DFT results

Formula & Space group & Case & Theory & Remark & Result \\
\hline
Rb$_2$MnCu$_2$Te$_4$ & - & (110)-oriented film, with a thickness of about 8 Å, orientation given in the ordered crystal's own axes & DFT (PBEsol) & doubtful & DOS near E$_F$ (about ±0.2 eV) 0.251 states/eV per atom; spin polarization ratio near the Fermi energy 65.51 % \\
PtGaGe & F$\bar{4}$3m, no. 216 & neutral antisite Ge on the Pt sublattice (Ge$_{Pt}$), cell size N$_{atoms}$ = 24 & r2SCAN+D3(BJ)-ATM+SOC & - & DOS near E$_F$ (about ±0.4 eV) 0.288 states/eV per atom \\